holmium dodecaboride(001) (Fm-3m) (3.7 Å thin film) was studied in SevenNet-l3i5 (machine-learned potential), where its specific surface energy equals 3.08 J/m^2.
In the lab, Zr (α (hcp), P63/mmc) shows a mean surface energy of 1.9 J/m². face-centered cubic zirconium(110) (7.9 Å thin film) was studied in PBEsol+SOC, where its specific surface energy equals 1.82 J/m^2.
Within r²SCAN+rVV10, Ni6AuZn5(001) (P2/m) (6.2 Å thin film) (remark: doubtful: the cell's symmetry or starting geometry may have kept it from a lower structure) is found to have a specific surface energy of 2.06 J/m^2.
La2GaTe(11-20) (R-3m) (4.3 Å thin film) was studied in r²SCAN+SOC (remark: doubtful: it includes the strain energy of another functional's geometry), where its specific surface energy equals 0.84 J/m^2.
Ti2ZnSn(100) (I4/mmm) (8.0 Å thin film) was studied in rev-vdW-DF2 (remark: doubtful: it includes the strain energy of another functional's geometry), where its specific surface energy equals 1.48 J/m^2.
Within HSE, AlP3(0001) (R-3m) (9.1 Å thin film) (remark: doubtful: it includes the strain energy of another functional's geometry) is found to have a specific surface energy of 0.26 J/m^2.
Sc4Rh2AuCu(10-10) (R-3m) (6.6 Å thin film) was studied in HISS (remark: doubtful: it includes the strain energy of another functional's geometry), where its specific surface energy equals 1.60 J/m^2.
Sc4RhPd2Ag(10-10) (R-3m) (6.7 Å thin film) was studied in r²SCAN+D3(BJ) (remark: doubtful: it includes the strain energy of another functional's geometry), where its specific surface energy equals 1.79 J/m^2.
K3OBr(100) (P4/mbm) (18.2 Å thin film) was studied in LDA (remark: doubtful: it includes the strain energy of another functional's geometry), where its specific surface energy equals 0.32 J/m^2.
Within HSE, MgGa(110) (Cmcm) (11.0 Å thin film) (remark: doubtful: it includes the strain energy of another functional's geometry) is found to have a specific surface energy of 0.72 J/m^2.
CuPt-ordered InP0.5As0.5(11-20) (8.5 Å thin film) was studied in WC (remark: doubtful: it includes the strain energy of another functional's geometry), where its specific surface energy equals 0.61 J/m^2.
The (11-20) surface of VMo2CrN4 (P3m1) (4.2 Å film) was studied in r²SCAN, where its specific surface energy equals 2.81 J/m^2.
RbLi2SbBr6(10-10) (R-3) (7.9 Å thin film) was studied in HISS+SOC (remark: doubtful: it includes the strain energy of another functional's geometry), where its specific surface energy equals 0.12 J/m^2.
Within r²SCAN, the (11-20) surface of CaAlSiH (P3m1) (8.2 Å film) is found to have a specific surface energy of 1.00 J/m^2.
Within r²SCAN, the (100) surface of YScIn2N4 (I-4m2) (11.8 Å film) is found to have a specific surface energy of 1.00 J/m^2.
RbTlO(010) (C2/m) (11.0 Å thin film) was studied in HISS+SOC (remark: doubtful: it includes the strain energy of another functional's geometry), where its specific surface energy equals 0.26 J/m^2.
Within PBEsol+D3, the (100) surface of Sr4PbSe5 (I4/m) (14.7 Å film) (remark: doubtful: it includes the strain energy of another functional's geometry) is found to have a specific surface energy of 0.72 J/m^2.
Within r²SCAN, IrZn2Ge(0001) (P6_3/mmc) (16.4 Å thin film) is found to have a specific surface energy of 1.16 J/m^2.
Nb2VSe4(010) (C2/m) (5.2 Å thin film) was studied in r²SCAN (remark: not the ground state; doubtful), where its specific surface energy equals 0.86 J/m^2.
Within HSE12+SOC, Sc4InGeC2(11-20) (P-6m2) (8.2 Å thin film) (remark: doubtful: it includes the strain energy of another functional's geometry) is found to have a specific surface energy of 1.59 J/m^2.
Cd4ZnS4Se(010) (Imm2) (8.1 Å thin film) was studied in vdW-DF-C09 (remark: doubtful: it includes the strain energy of another functional's geometry), where its specific surface energy equals 0.59 J/m^2.
TiW2(001) (I4/mmm) (4.7 Å thin film) was studied in HSE (remark: doubtful: it includes the strain energy of another functional's geometry), where its specific surface energy equals 4.36 J/m^2.
Within r²SCAN+SOC, Zn2Ga2Al3(100) (C2/m) (5.7 Å thin film) is found to have a specific surface energy of 0.74 J/m^2.
Within HSE03, the (001) surface of V8Mo4Cr (C2/m) (9.1 Å film) (remark: doubtful: it includes the strain energy of another functional's geometry) is found to have a specific surface energy of 3.17 J/m^2.